DFT results

cubic Ag (elemental silver) (Fm-3m, no. 225), vacancy-trapped fluorine, nearest neighbors of F: 12 Ag by DFT-r2SCAN (remark: it has a very soft mode at the vacancy, so its vibrations are rough) -> imaginary vibrational energy ħω of F in the fixed host (lowest of three modes) 7 meV, imaginary vibrational energy ħω of F in the fixed host (middle of three modes) 7 meV, energy of the highest of the three local vibrational modes of F in a frozen host lattice 8 meV